Sm in place of Hf at the 180° domain wall on (010) in polar orthorhombic (Pca21) Hf0.5Zr0.5O2, with the tetragonal pattern reversed and the polar layers in register, which is locally Pbca, cations ordered in planes that alternate along c, charge -1, defect at (0, 0, 0) of the non-polar parent's cell, one defect per 53 Å² of wall; LDA on r2SCAN+rVV10 geometries (remark: not checked against measurements; uncorrected for its images' field, which can attract the wall); domain-wall binding energy of the defect (positive = bound): 0.050 eV; absolute domain-to-domain energy difference of the defect: 0.001 eV
wurtzite GaN with Sr on 12.5% of the cation sites and Zr on 12.5% of the cation sites, stress-free, one quasi-random Ga36Sr6Zr6N48 cell; r2SCAN+rVV10 (remark: not checked against measurements); c-axis longitudinal acoustic velocity with piezoelectric stiffening: 6.74 km/s
m-HfO$_2$, Fe replacing Hf, defects with charge -1 and 5 unpaired electrons, no phonon scattering by free carriers, mean over crystal directions; PBEsol (partly with r2SCAN force constants) + T-matrix and Boltzmann transport (remark: the same calculation in r2SCAN missed its lab check on dopants that give free carriers; the defect's scattering is probably a little low; leaves out scattering by the defect's spin or reorientation; the host's anharmonic force constants fit less well than usual); defect concentration at which κ$_{latt}$(300 K) is 10% below its defect-free value: 8.8e+19 per cm³
gaseous Ru(allyl)Br(CO), name: (allyl)bromo(carbonyl)ruthenium; ωB97M-V//ωB97X-D3(BJ); ΔE for cation relaxation from the neutral equilibrium structure: -0.34 eV; energy of the optimised anion relative to the vertically formed anion: -0.98 eV
a-In–Ga–Zn–O with cation ratio In:Ga:Zn = 5:1:3, O atom (neighbours Zn at 1.88 Å (which has 4 O), Zn at 1.91 Å (4 O), In at 2.07 Å (5 O); 3.73 Å from the defect) at an O vacancy (charge 0; the missing O was bonded to 3 In; nearest metals In at 2.0 Å, Zn at 2.2 Å, In at 2.4 Å, In at 2.5 Å and In at 2.9 Å), broadening of 1 eV, energy axis shifted so the ZnO peak matches experiment; r2SCAN with a full core hole (remark: not checked against measurements; a learned potential made the glass; the structure isn't a minimum in HSE06; it may ionize in a larger cell); absolute height of the 1st of 3 peaks in the oxygen K-edge absorption spectrum: 1.03 Mb; O K-edge XAS peak cross-section (peak 2 of 3): 0.60 Mb; σ$_{abs}$ at the 3rd of 3 O K-edge peaks: 0.36 Mb
aluminum vacancy on the aluminum-terminated (111) face of RhAl in the CsCl structure, without reconstruction, thermodynamically most stable termination; r2SCAN + transition-state theory with r2SCAN vibrations (remark: this method missed its lab check on pure metals' adatoms; this ideal face wouldn't be stable in equilibrium); log10 of the defect diffusion coefficient in cm²/s at 300 °C: -13.9; log10 of the mass-transfer surface diffusivity δ$_s$·D$_s$ in cm^3/s at 100 °C, stoichiometric composition: -36.9; log10 of the mass-transfer surface diffusivity δ$_s$·D$_s$ in cm^3/s at 300 °C, stoichiometric composition: -27.3; log10 of the mass-transfer surface diffusivity δ$_s$·D$_s$ in cm^3/s at 400 °C, stoichiometric composition: -24.6
gaseous Ru(dmpd), name: (2,4-dimethylpentadienyl)ruthenium; ωB97X-D3(BJ); min. Ru-C distance (centre to ligand): 2.061 Å; longest Ru–C distance from the central atom to a ligand: 2.170 Å
amorphous indium-gallium oxide (3:1 In:Ga), O atom (bonded to 3 In and 1 Ga; 2.94 Å from the defect) at an O vacancy holding two H (charge +2; as one H on metal and a hydroxyl; the missing O was bonded to 3 In; nearest metals In at 1.8 Å, In at 2.2 Å, In at 2.3 Å, In at 3.7 Å and In at 3.7 Å); r²SCAN (remark: not checked against measurements; a learned potential made the glass; without the cell's charged background, about 0.2 eV higher per unit of positive charge; with the core hole its sign may differ); O 1s binding energy shift in the initial-state approximation, relative to the O mean in the pristine film: 0.10 eV; ΔE$_B$(O 1s, initial state) with respect to the same site in the defect-free cell: 0.03 eV
Al(CH$_3$)$_3$F(a) → Al(CH$_3$)$_2$F(a) + CH$_3$(a) on the rhodium (111) surface; harmonic transition-state theory on rev-vdW-DF2 (remark: this method missed its lab check on barriers; a bond is so stretched that an adsorbate may be little more than its pieces; a pose with a barely broken bond is lower; the path may not begin at the reactant's pose; DFT didn't follow the whole path); log10 k$_{fwd}$ (s⁻¹) at 200 °C: 10.3; log10 k$_{fwd}$ (s⁻¹) at 300 °C: 10.4; log10 k$_{fwd}$ (s⁻¹) at 400 °C: 10.6
atomic F adlayer on Ni(111), surface cell area 0.85 nm²; r2SCAN+rVV10//rev-vdW-DF2 (remark: not checked against measurements; its magnetic state may differ from rev-vdW-DF2's); adlayer formation energy per adsorbate at 18.9/nm², with gas-phase F$_2$ as the reference state: -3.00 eV
single yttrium atom on free-standing graphene with a triple vacancy, where the adatom comes to rest; r2SCAN+rVV10 (remark: this method missed its lab check); distance from the sheet's mid-plane: 0.99 Å
amorphous indium-zinc oxide (1:2 In:Zn), O atom (bonded to 1 In and 3 Zn; 3.96 Å from the defect) at an O vacancy holding two H (charge +2; as one H on metal and a hydroxyl; the missing O was bonded to 2 In and 2 Zn; nearest metals Zn at 1.9 Å, In at 2.0 Å, In at 2.3 Å, Zn at 3.0 Å and Zn at 3.5 Å); r²SCAN (remark: not checked against measurements; a learned potential made the glass; without the cell's charged background, about 0.2 eV higher per unit of positive charge; with the core hole its sign may differ); O 1s binding energy shift in the initial-state approximation, relative to the O mean in the pristine film: -0.02 eV; ΔE$_B$(O 1s, initial state) with respect to the same site in the defect-free cell: 0.25 eV